Calculated properties

At the RPBE level, triclinic Ba$_{2}$B$_{10}$O$_{17}$ (P$\bar{1}$) (remark: it relaxed far from the starting structure) shows a formation enthalpy of -2.44 eV per atom.